Computed values

Compound & System & Theory & Remark & Bader charge of the attacked As [e] & Bader charge of the leaving As [e] & Bader charge of the molecule's O [e] & Bader charge of the transferred H [e] \\
\hline
As$_{2}$Se$_{3}$ glass & reaction As-As + H2O → As-OH + H-As of one molecule with one As-As bond, at one 2.55 Å bond picked as typical, with the attacked As bonded to 2 Se and 1 As, and the leaving As to 2 Se and 1 As at angles of 101° and 103° to the bond, in the product & r²SCAN+rVV10 & a learned potential made the glass; the attacked bond doesn't fully break & 0.99 & 0.59 & -1.21 & -0.20 \\